r²SCANh gives ScAg2CoF7 [Imma, No. 74] (remark: not the ground state) a maximum site-projected spin moment of 2.693 μB. r2SCAN predicts that the (11-20) surface of ScInN2 [P3m1] (3.6 Å film) has a γ_surf of 1.5 J m-2.